First-principles data

At the rev-vdW-DF2 level, SiHCl2(ads) on TiSi2(111) (C54 phase, Si-terminated, precovered with N(CH3)2 at 3.7 × 10¹⁴ cm⁻²) (1.36 nm² cell) (remark: the layer rearranges into a higher form than its reference, and a lower one may exist) shows a shortest Si–Ti bond length between adsorbate and surface of 2.61 Å, a shortest Si_ads–Si_surf distance of 2.84 Å, a maximum Cl-Si bond length within the adsorbate of 2.17 Å and a Si–H bond distance in the adsorbate of 1.50 Å.
According to r2SCAN-D4//ωB97X-D3(BJ), the gas-phase dissociation Si(OMe)3(O2CH) → Si(OMe)2(O2CH) + OCH3 (remark: not checked against measurements) has a bond dissociation energy at 0 K of 4.69 eV.
At the r2SCAN-D4//ωB97X-D3(BJ) level, the gas-phase dissociative electron attachment e⁻ + C4F10 → n-C4F9 + F⁻ (parent molecule: decafluorobutane) (remark: not checked against measurements) shows a 0 K thermochemical limit for the reaction of 1.85 eV.
According to r2SCAN ΔSCF on r2SCAN+rVV10 geometries, a Zr atom (in C9H24N3Zr; bonded to 3 N, and to 3 O of the surface) of reacted Zr(NEtMe)4 (split into C9H24N3Zr (on O and Si) and C3H8N (on Si)) on dehydrated amorphous SiO2 surface exposing strained silicon atoms and bearing 1.4 free OH groups per square nanometer (coverage 0.69 per nm²) (remark: not checked against measurements; one small patch, and a learned potential made the glass; the surface is metastable, as it has a lower form; other products may be lower; less sure for a transition metal in a compound) has a core-level Zr 3d5/2 binding-energy shift (relative to Zr bonded to 4 N in gaseous Zr(NEtMe)4) of 1.01 eV, an initial-state part of the Zr 3d5/2 shift (relative to Zr bonded to 4 N in gaseous Zr(NEtMe)4) of 1.52 eV and a final-state (screening) part of the Zr 3d5/2 shift (relative to Zr bonded to 4 N in gaseous Zr(NEtMe)4) of -0.51 eV.
At the HSE06 on r2SCAN geometries level, an O atom (bonded to 2 In and 1 Ga; 3.36 Å from the defect) at an O vacancy holding one H (charge -1; as H on metal; the missing O was bonded to 2 In and 1 Ga; nearest metals Ga at 1.7 Å, In at 2.6 Å, Ga at 3.2 Å, Zn at 3.3 Å and In at 3.5 Å) in underdense amorphous InGaZnO4 of density 4.75 g/cm³ (remark: such values missed their lab check; a learned potential made the glass; it may ionize in a larger cell; metals trap two of the electrons, and in HSE06 such forms are almost never as stable as charge +1; the sign means little, as η is near 1) shows a ¹⁷O NMR quadrupolar coupling parameter C_Q of 4.35 MHz.
According to rev-vdW-DF2//r2SCAN+rVV10, the reaction Ru(tmm)(CO)3 → Ru(tmm)(CO)2* + CO (Ru(tmm)(CO)3 = tricarbonyl(trimethylenemethane)ruthenium) at a full inhibitor layer of acetylacetone (enol) (bound by Hacac + OH* → C5H7O2* + H2O; 2.8 per nm²), less one molecule per cell, on Cu2O(100) surface bearing 5.6 bridging OH groups per nm², representing the native oxide of copper (1.43 nm² cell) (remark: not checked against measurements) has a ΔE_rxn (separated reactants → adsorbed products) of 0.94 eV and an E(separated products) − E(separated reactants) of 1.03 eV.
According to RPBE ΔSCF on r2SCAN+rVV10 geometries, a Mo atom (in Cl2MoO; bonded to O and 2 Cl, and to 2 W of the surface) of the adsorbed product of the step MoO2Cl2 → MoOCl2* + O* on clean (110) surface of tungsten (coverage 0.88 per nm²) (remark: its lab check passed, but had no case like this; its calibration, in a metal, may not carry over; the product may have lower forms; less sure for a transition metal in a compound) has a Mo 3d5/2 binding energy (referenced to the Fermi level, calibrated to one measured line) of 227.92 eV.
At the HSE06 on r2SCAN+rVV10 geometries level, an isolated slab with 6 metal-atom layers built from bulk ferroelectric Pca21 HfO2 in the (010) orientation (polar axis c, with 1 × (3 O replaced by 2 N) on each face per 26 Å² cell) (remark: not checked against measurements; the k-mesh can miss a band edge) shows a bulk-referenced electron affinity (average of the two surfaces) of 2.11 eV.
At the r2SCAN+rVV10//rev-vdW-DF2 level, Ru(EtCp)(dmpd) adsorbed on Ru(0001) (dmpd: 2,4-dimethylpentadienyl) (remark: the same calculation in rev-vdW-DF2 missed its lab check on binding energies; an adsorbed state has a lower form, perhaps behind a barrier) shows a ΔG_ads (harmonic approximation, 200 °C, 10 Pa) of -0.67 eV, a ΔG_ads (harmonic approximation, 300 °C, 10 Pa) of -0.39 eV and a ΔG_ads (harmonic approximation, 400 °C, 10 Pa) of -0.12 eV.
At the PBEsol + dilute-defect thermodynamics with r2SCAN vibrations level, the Ru(i) defect in Ru2Si in Pnma, #62 (Ru-Ru dumbbell on Ru's site, oriented about ⟨010⟩) (remark: not checked against measurements) shows a log10 of the equilibrium defect concentration per lattice site at 400 °C in the stoichiometric crystal of -30.5, a log10 c_eq (per lattice site) at 400 °C, Ru-rich by 0.2 at.% of -29.0 and a log10 c_eq (per lattice site) at 400 °C, Si-rich by 0.2 at.% of -32.1.
According to r2SCAN+rVV10, polar orthorhombic (Pca21) Hf0.5Zr0.5O2 with Al on 12.5% of the cation sites and compensating vacancies on 3.12% of the O sites (stress-free, one quasi-random Hf14Zr14Al4O62 cell, uniform polarization reversal through the tetragonal structure) (remark: not checked against measurements; the polar phase is strongly distorted; a more distorted form of the stress-free polar phase is lower; the tetragonal structure is distorted; the reversed state isn't stable) has an energy barrier to the tetragonal phase of 1.8 meV per formula unit.
At the optB88-vdW//rev-vdW-DF2 level, MoO2Cl adsorbed on the Mo (321) facet (remark: the same calculation in rev-vdW-DF2 missed its lab check) shows an energy of adsorption (negative = exothermic) of -6.60 eV and a reaction energy to form it from solid molybdenum and gaseous HCl, H2O and H2 of -5.14 eV.
According to CCSD(T)//ωB97X-D3(BJ), O atom loss from gaseous OCH2CF3 to form CF3CH2 (parent molecule: 2,2,2-trifluoroethoxyl radical) (remark: not checked against measurements) has a bond dissociation energy at 0 K of 3.81 eV.
According to rev-vdW-DF2//r2SCAN+rVV10, the reaction B2H6(g) → BH3* + BH3(g) (dissociative adsorption) at two neighbouring atoms of a step's edge (bare Si and bare Si) on stepped silicon (001)-(2×1) surface, nonrebonded SB edge structure, all other surface sites capped by H (4.73 nm² cell) (remark: not checked against measurements) has a ΔE_ads before reaction (negative if bound) of -0.23 eV and an E(separated products) − E(separated reactants) of 0.81 eV.
According to DFT-HSE06, the As(Zn) defect in wurtzite ZnO in P63mc, #186 (in its lowest form at each charge) (remark: not checked against measurements) has a defect relaxation volume in charge state +3 at E_F = E_VBM of 15.4 Å³, a defect relaxation volume in charge state +3 at E_F = E_CBM of 23.2 Å³, a strain derivative of the defect formation energy, dE_f/dε, for biaxial tension in the (001) plane, q = +3, E_F at the VBM of -197 meV/% and a formation energy change per unit tensile strain under [100] uniaxial stress, q = +3, E_F at the valence band maximum of -55 meV/%.
According to B2GP-PLYP-D3(BJ)//ωB97X-D3(BJ), the reaction Ge(OH)4(g) + e⁻ → Ge(OH)3⁺(g) + OH⁻(g) + e⁻ (remark: not checked against measurements) has a 0 K thermochemical limit for the reaction of 10.38 eV.